{"formula": "clean α-Al2O3(0001) surface", "case": "surface Al atom (bonded to 4 O, and to Cl of the adsorbate; 0.8 Å above the adsorbate-free surface's top heavy atom) beside reacted WOCl4 (split into Cl2OW (on Al and O) and 2 × Cl (on Al)), surface coverage 0.73 nm⁻²", "xc": "PBEsol ΔSCF on r²SCAN+rVV10 geometries", "remark": "its lab check passed, but had no case like this; its calibration, in a metal, may not carry over; other products may be lower", "Al 2p3/2 binding energy (referenced to the vacuum level of the adsorbate-free surface, calibrated to one measured line) [eV]": 78.60}
{"formula": "amorphous indium-gallium oxide (1:2 In:Ga)", "case": "O atom (bonded to 2 In and 2 Ga; 3.16 Å from the defect) at an O vacancy holding one H (charge -1; as H on metal; the missing O was bonded to 2 In and 1 Ga; nearest metals In at 1.6 Å, Ga at 1.8 Å, In at 2.5 Å, Ga at 3.1 Å and Ga at 3.3 Å)", "xc": "LAK on r²SCAN geometries", "remark": "such values missed their lab check; a learned potential made the glass; metals trap two of the electrons, and in HSE06 such forms are almost never as stable as charge +1", "¹⁷O C_Q [MHz]": 2.26}
{"formula": "aqueous-phase Si-C oxidation of Si(OH)F2-CH2SiH3 (cluster model of either SiC or SiCO) by HO2⁻", "case": "reactants plus 3 explicit H2O, etchant conc. 1 M, multistep oxidative route", "xc": "ωB97M-V/SMD//B3LYP-D4", "remark": "this method missed its lab check", "electronic complexation energy (reactant complex minus separated reactants) [kJ/mol]": -85.6, "electronic energy of TS1 (Si–O bond formation) relative to the isolated reactants [kJ/mol]": -44.8, "electronic energy of the adduct intermediate relative to the separated reactants [kJ/mol]": -91.2, "ΔE_elec of the product complex vs. separated reactants [kJ/mol]": -422.1}
{"formula": "monoclinic hafnium oxide", "sg": "No. 14", "case": "carbon incorporated on the oxygen sublattice adjacent to a copper interstitial (C_O–Cu_i), charge 0, spin 1/2, on the O site with 4 Hf at a mean 2.20 Å, about C1 symmetry, nucleus: Hf with 6 O at 2.04 to 2.31 Å and 1 C at 2.21 Å, 2.21 Å from the atom with the most spin", "xc": "DD-PBE0 on HSE06 geometries", "Voronoi spin population of the atom [electrons]": 0.009}
{"formula": "MgZnO2 (Pmc2₁) with Al replacing 3.12% of the Mg atoms, a dopant density of 6.6×10²⁰ cm⁻³", "case": "ordered alloy supercell, periodic charge-neutral doping, pristine r2SCAN lattice constants, SOC not included", "xc": "TASK on r²SCAN geometries", "remark": "not checked against measurements", "calculated forbidden energy gap of the dopant-free host [eV]": 3.782}
{"formula": "amorphous indium-gallium oxide (1:1 In:Ga)", "case": "In atom (bonded to 6 O; to 7 O without the defect; 2.26 Å from the defect) at an O vacancy holding one H (charge +1; as H on metal; the missing O was bonded to 2 In and 2 Ga; nearest metals Ga at 1.6 Å, In at 2.2 Å, In at 2.3 Å, Ga at 2.6 Å and Ga at 3.6 Å)", "xc": "LAK on r²SCAN geometries", "remark": "such values missed their lab check, which had only other elements; a learned potential made the glass", "C_Q (e²qQ/h) of ¹¹⁵In [MHz]": -93}
{"formula": "3C-silicon carbide", "case": "platinum incorporated on the silicon sublattice (Pt_Si), polytype: 3C, defect charge: -1, total spin: 3/2, approx. defect point group: Td", "xc": "DD-PBE0 on HSE06 geometries", "total spin population on the C atoms [electrons]": 1.53, "total spin population on the Pt atoms [electrons]": 0.84, "total spin population on the Si atoms [electrons]": 0.63}
{"formula": "fluorinated monoclinic HfO2(-111), with 18.3 F per nm²", "case": "reaction Hf* + 4 F* + 2 Htfac(g) → Hf vacancy + HfF2(tfac)2(g) + 2 HF(g) (tfac = trifluoroacetylacetonate) at a top Hf atom (originally bonded to 6 F; already out on the surface, 6.3 Å from its lattice site), in a rebuilt form of the surface, 1.31 nm² cell", "xc": "r²SCAN+rVV10", "remark": "this method missed its lab check on which materials etch; the surface has many rebuilt forms, and lower ones may exist; the surface is metastable, as it has a lower form", "overall energy of reaction per atom etched [eV]": 2.05}
{"formula": "nickel interstitial in amorphous Zr2Al2O7", "case": "charge state +2, averaged over cells", "xc": "PBEsol on r²SCAN geometries", "remark": "not checked against measurements; a learned potential made the glass; an electronic state is unsure", "energy barrier to migrate 10 Å from the most stable site [eV]": 2.36}
{"formula": "unfunctionalized RuAl(110)", "case": "ordered monolayer of the thiol C4H10S (R-SH → RS* + ½ H2, R = butyl), 3.99 molecules/nm², 1 per cell", "xc": "BEEF-vdW on rev-vdW-DF2 geometries", "remark": "this kind of calculation missed its lab check; r2SCAN+rVV10's magnetism here may be an artefact; such changes were mostly too negative", "coating-induced work function change [eV]": -1.13}
{"formula": "amorphous In-Ga-Zn oxide (In:Ga:Zn = 2:3:1)", "case": "O atom (bonded to 1 In, 2 Ga and 1 Zn; 2.59 Å from the defect) at interstitial H (charge +1; as a hydroxyl; nearest metals Zn at 2.3 Å, Zn at 2.4 Å, Ga at 2.4 Å, Ga at 2.5 Å and In at 3.0 Å)", "xc": "LAK on r²SCAN geometries", "remark": "such values missed their lab check; a learned potential made the glass", "¹⁷O C_Q [MHz]": 1.77}
{"formula": "InP (indium phosphide)", "case": "iron incorporated on the indium sublattice (Fe_In), charge -1, spin 2, about D2d symmetry, nucleus: P with 4 In at 2.56 to 2.57 Å, 6.42 Å from the atom with the most spin, mean of 8 alike", "xc": "HSE06 hybrid DFT", "remark": "the isotropic part lacks core polarization", "isotropic ³¹P hyperfine coupling constant [MHz]": 3.71, "³¹P anisotropic hyperfine coupling constant b (A∥ = a + 2b) [MHz]": 0.49}
{"formula": "monoclinic zirconia", "sg": "No. 14", "case": "germanium incorporated on the zirconium sublattice adjacent to lanthanum incorporated on the zirconium sublattice (Ge_Zr–La_Zr), charge 0, spin 1/2, about C1 symmetry, nucleus: Zr with 7 O at 2.06 to 2.21 Å, 2.18 Å from the atom with the most spin", "xc": "r²SCAN on HSE06 geometries", "remark": "a lower, rearranged state exists; the isotropic part is numerically unsure by about 3 MHz; the isotropic part lacks core polarization; in a test radical the isotropic part was over 25% off the all-electron value", "a_iso(⁹¹Zr) [MHz]": 6.10}
{"formula": "the gas-phase dissociative electron attachment e⁻ + SiCl2(NHtBu) → SiCl(NHtBu) + Cl⁻", "xc": "CCSD(T)//ωB97X-D3(BJ)", "remark": "not checked against measurements", "Eth (thermochemical, 0 K) [eV]": -0.90}
{"formula": "post-reaction complex of the ligand exchange Al(CH3)2Cl + TiCl4 → Al(CH3)Cl2 + Ti(CH3)Cl3 in the gas phase", "case": "calculated as a singlet", "xc": "ωB97X-D3(BJ)", "entropy relative to the separated reactants at 298 K and 1 bar [J/(mol K)]": -165.7, "length of the additional Al-Cl bond between the two reactants [Å]": 2.26, "Mayer bond order of the additional Al–Cl bond between the two reactants": 0.66, "Hirshfeld group charge Q of the atoms originating from the first reactant [e]": 0.01}
{"formula": "gas-phase protolysis Ru(Me-amd)2(CO)2 + (CH3)3CNH2 → Ru((CH3)3CNH)(Me-amd)(CO)2 + HMe-amd", "case": "HMe-amd: N,N'-dimethylacetamidine, Me-amd: N,N'-dimethylacetamidinate", "xc": "ωB97X-D3(BJ)", "r(Ru–N) of the reacting bond in the first reactant [Å]": 2.09, "Mayer's bond order for the reacting ruthenium-nitrogen bond in the first-listed reactant": 1.02, "Hirshfeld partial charge on the Ru atom of the first reactant [e]": 0.42, "H–N bond length (reacting bond, second reactant) [Å]": 1.02, "Mayer bond order of the reacting H-N bond in the second reactant": 0.99}
{"formula": "protonolysis reaction Ga(C2H5)(CH3O)2(g) + CH3OH(g) → Ga(CH3O)3(g) + C2H6(g)", "xc": "PW6B95-D3(BJ)//ωB97X-D3(BJ)", "remark": "the same calculation in ωB97M-V missed its lab check on activation energies", "enthalpy of the singlet transition state relative to the separated reactants at 298 K [kJ/mol]": 67.0}
{"formula": "RhSi", "sg": "Pnma", "case": "Sb on Si's site", "xc": "r2SCAN meta-GGA", "remark": "not checked against measurements", "dissolution energy of Sb with elemental bulk Sb and Si as reference states [eV]": 1.41}
{"formula": "amorphous In-Ga-Zn oxide (In:Ga:Zn = 2:1:2)", "case": "O atom (bonded to 2 In and 1 Ga at 1.81 to 2.18 Å), defect-free, quenched sample 5", "xc": "r2SCAN meta-GGA", "remark": "such values missed their lab check; a learned potential made the glass", "¹⁷O C_Q [MHz]": 4.68, "electric field gradient asymmetry parameter": 0.69}
{"formula": "(0001)-cut slab of B4 (wurtzite, P63mc) ZnO with 7 cationic layers and vacuum on both sides", "case": "2 × 2, OH⁻ and H⁺ adsorbed on the positive and negative faces respectively, 2 of each per cell, 1 Be for Zn per 36 Å² cell in the outermost cation layer on the positive side", "xc": "PBEsol on r²SCAN+rVV10 geometries", "remark": "not checked against measurements; sensitive to the arrangement of H", "change in vacuum-level offset upon doping (positive-polarization face minus negative-polarization face) [eV]": 0.88}
{"formula": "(101) surface of α-cristobalite SiO2 with a single-silanol density of 4.9 nm⁻²", "case": "surface O atom (bonded to H and Si, and to Hf of the adsorbate; level with the adsorbate-free surface's top heavy atom) beside the adsorbed product of the step O-Hf(NEtMe)3* + H2S → O-Hf(NEtMe)2(SH)* + HNEtMe (earlier: Hf(NEtMe)4 binds at O-H and loses NEtMe as HNEtMe), surface coverage 0.61 nm⁻²", "xc": "r²SCAN ΔSCF on r²SCAN+rVV10 geometries", "remark": "its lab check passed, but had no case like this; the product may have lower forms", "O 1s binding energy (referenced to the vacuum level of the adsorbate-free surface, calibrated to one measured line) [eV]": 538.93, "O 1s binding energy shift relative to the substrate peak [eV]": 0.96, "O 1s XPS shift due to initial-state effects, measured from the substrate's own peak [eV]": 0.87, "core-hole screening contribution to the O 1s BE shift relative to the substrate signal [eV]": 0.09}
{"formula": "ZrO2:La (Pca2₁, 6.25% cation-site substitution, 1.56% of O sites vacant for charge balance)", "case": "(111) thin film, -2% epitaxial strain, one Zr30La2O63 SQS supercell, lowest unconstrained path found for ferroelectric switching of 32 f.u.", "xc": "HSE06 on r²SCAN+rVV10 geometries", "remark": "not checked against measurements", "ferroelectric switching barrier [meV per formula unit]": 33.0}
{"formula": "reactant complex of the gas-phase abstraction Rh(Me-amd)(CO)2 + CH3 → Rh(CH3NC(CH3)NCH2)(CO)2 + CH4", "case": "doublet; Me-amd: N,N'-dimethylacetamidinate", "xc": "ωB97M-V//ωB97X-D3(BJ)", "remark": "not checked against measurements", "enthalpy relative to the separated reactants at 298 K [kJ/mol]": 7.5}
{"formula": "β-gallium oxide", "case": "zirconium incorporated on the gallium sublattice adjacent to a missing gallium atom (Zr_Ga–v_Ga), 4-fold O-coordinated Ga site (mean distance 1.84 Å) and 4-fold O-coordinated Ga site (mean distance 1.84 Å), total magnetic moment 2 μB for q = 0 and 1 μB for q = -1", "xc": "HSE06 hybrid DFT", "remark": "it has rearranged away from the named sites; one charge is never the lowest (negative U); such values missed their lab check", "lattice relaxation energy in charge state 0, starting from the relaxed structure of charge state -1 [eV]": 1.27, "Huang–Rhys factor in charge state 0, starting from the geometry of charge state -1": 33, "effective vibrational quantum ħΩ at charge 0 along the generalized coordinate Q between charge states 0 and -1 [meV]": 33, "lattice relaxation energy in charge state -1, starting from the relaxed structure of charge state 0 [eV]": 1.27, "Huang–Rhys factor in charge state -1, starting from the geometry of charge state 0": 31, "effective vibrational quantum ħΩ at charge -1 along the generalized coordinate Q between charge states 0 and -1 [meV]": 36}
{"formula": "amorphous HfO2 on amorphous InGaZn4O7", "case": "O vacancy (charge +2; 3.7 Å into the amorphous HfO2 from the interface; nearest its centre are O at 0.6 Å, Hf at 1.9 Å and Hf at 2.1 Å) in a stack", "xc": "PBEsol on HSE06 geometries", "remark": "atoms' shifts narrowly missed their lab check; one small model of the interface; includes a wider rearrangement of the stack; atoms move off their sites; the defect has rebonded away from its first site", "defect-induced O 1s XPS binding energy shift in the initial-state approximation for the one atom of the lower-valued of 2 types located 3.5 Å from the center of the defect [eV]": 0.35, "initial-state ΔBE(O 1s) due to the defect (single atom, higher ΔBE of 2 site types 3.5 Å from defect center) [eV]": 0.59, "initial-state Hf 4f BE with the defect minus that without it, for one atom 3.6 Å from the defect center [eV]": 0.36, "defect-induced ΔEB(O 1s) (initial state, averaged over 2 atoms 3.6 Å from the defect center) [eV]": 0.40}
{"formula": "F-terminated Si(100)-(2×1) (one F per dimer atom)", "case": "F atom (bonded to Si of the surface) of reacted hexafluorobutadiene (split into C4F5 (on Si) and F (on Si)), surface coverage 0.85 nm⁻²", "xc": "HSE06 ΔSCF on r²SCAN+rVV10 geometries", "remark": "its lab check passed, but had no case like this; other products may be lower", "F 1s binding energy (referenced to the vacuum level of the adsorbate-free surface, calibrated to one measured line) [eV]": 692.29}
{"formula": "amorphous InGaZnO_x (In/Ga/Zn molar ratio 1/3/6)", "case": "O atom (bonded to 2 Ga and 1 Zn; 3.31 Å from the defect) at interstitial H (charge -1; as H on metal; nearest metals Zn at 1.6 Å, Zn at 1.7 Å, Zn at 2.8 Å, Zn at 2.8 Å and Ga at 2.9 Å)", "xc": "r2SCAN meta-GGA", "remark": "not checked against measurements; a learned potential made the glass; usually not the lowest form at this charge; includes a lasting rearrangement of the glass; without the cell's charged background, about 0.2 eV higher per unit of positive charge; with the core hole its sign may differ", "initial-state oxygen 1s core-electron binding energy minus its mean value in the film without defects [eV]": -0.23, "initial-state oxygen 1s core-electron binding energy minus that of the same atom without the defect [eV]": -0.07}
{"formula": "amorphous In-Zn oxide (In:Zn = 5:1)", "case": "O atom (neighbours In at 2.10 Å (which has 5 O), In at 2.11 Å (6 O), In at 2.15 Å (5 O)), defect-free, quenched sample 7, 1 eV broadening, energy scale calibrated to ZnO's measured peak", "xc": "r²SCAN with a full core hole", "remark": "such values missed their lab check; a learned potential made the glass", "onset energy of the oxygen K-edge NEXAFS spectrum at the 0.25 Mb level [eV]": 531.09, "spectral centroid Ec of the oxygen K-edge absorption in the range 528 to 548 eV [eV]": 538.31, "photon energy of the 1st of 3 absorption maxima at the oxygen K edge [eV]": 532.9, "O K-edge XAS peak position (peak 2 of 3) [eV]": 537.5, "O K-edge XAS peak energy E_peak (3rd of 3) [eV]": 544.0}
{"formula": "CH3CH(CH3)OH(ads) → CH3C(CH3)OH(ads) + H(ads) on Mo(110) at an O precoverage of 10.7 nm⁻²", "case": "periodic surface cell of 1.12 square nanometres", "xc": "optB88-vdW//rev-vdW-DF2", "remark": "the same calculation in rev-vdW-DF2 missed its lab check on clean surfaces' barriers; the layer has a lower arrangement that the search missed; any barrier to entering the layer is left out", "transition-state energy referenced to the vapor-phase reactant [eV]": 0.04}
{"formula": "interstitial Ag in fluorinated silica glass (SiOF) containing 7% F", "case": "charge state +1, averaged over cells", "xc": "r²SCAN+rVV10 on r²SCAN geometries", "remark": "not checked against measurements; the glass is a bond-switching model", "energy barrier to migrate 10 Å from the most stable site [eV]": 0.53}
{"formula": "AlSb", "sg": "F-43m", "case": "Br on Sb's site, in the growth that favours it most, with chemical potentials relative to the elements of -1.66 eV for Br and -0.48 eV for Sb", "xc": "r²SCAN+rVV10 with HSE06 band edges", "remark": "not checked against measurements", "ΔEf(q = +2) with the Fermi energy at the VBM [eV]": 0.84, "ΔEf(q = +1) with the Fermi energy at the VBM [eV]": 1.84, "ΔEf(q = 0) with the Fermi energy at the VBM [eV]": 2.69, "formation energy for EF in the middle of the band gap [eV]": 2.60}
{"formula": "gas-phase protolysis NbCp(CO)4 + N2H4 → Nb(NH2NH)(CO)4 + CpH", "xc": "transition-state theory with Eckart tunneling on ωB97M-V//ωB97X-D3(BJ)", "remark": "this method missed its lab check on rates", "log₁₀ of the rate coefficient in cm³ molecule⁻¹ s⁻¹ at 100 °C in the high-pressure limit": -35.6, "log₁₀ of the rate coefficient in cm³ molecule⁻¹ s⁻¹ at 200 °C in the high-pressure limit": -31.3, "log₁₀ of the rate coefficient in cm³ molecule⁻¹ s⁻¹ at 300 °C in the high-pressure limit": -28.4, "log₁₀ of the rate coefficient in cm³ molecule⁻¹ s⁻¹ at 400 °C in the high-pressure limit": -26.4}